Within N12, Cl<sub>6</sub>PdSr (R-3) (remark: doubtful) is found to have a hole mass (harmonic mean over directions) of 2.870 m_e.
Within mBEEF, S<sub>4</sub>SnTi (I-4) is found to have a hole mass (harmonic mean over directions) of 1.239 m_e.
Zr2TiS3H3Cl3 (Cm) was studied in rev-vdW-DF2, where its hole mass (harmonic mean over directions) equals 0.924 m_e.
Within PBEsol, Au<sub>2</sub>Bi<sub>2</sub>CsK<sub>2</sub>Rb (Pm) (remark: doubtful) is found to have a hole mass (harmonic mean over directions) of 1.411 m_e.
Within LDA, Se<sub>2</sub>TeY<sub>2</sub> (Immm) is found to have a hole mass (harmonic mean over directions) of 0.287 m_e, a shear modulus (Hill average) of 24.07 GPa, a Young's modulus (Hill average) of 61.12 GPa, a Poisson's ratio (Hill average) of 0.270 and a longitudinal speed of sound in a polycrystal of 3.841 km/s.
As<sub>2</sub>Cd<sub>3</sub>O<sub>8</sub> (P-1) was studied in r2SCAN, where its hole mass (harmonic mean over directions) equals 1.694 m_e.
Al<sub>6</sub>C<sub>6</sub>Ca<sub>2</sub>Mg (P-31m) was studied in r2SCAN, where its hole mass (harmonic mean over directions) equals 0.503 m_e, its highest zone-centre vibration of the computed cell equals 709.6 cm⁻¹ and its energy of mixing from MgAl2C2 and CaAl2C2 in the P-3m1 structure equals 16.96 meV/atom.
Cd<sub>2</sub>GaN<sub>4</sub>P (Pmn2<sub>1</sub>) was studied in MGGAC, where its hole mass (harmonic mean over directions) equals 1.284 m_e.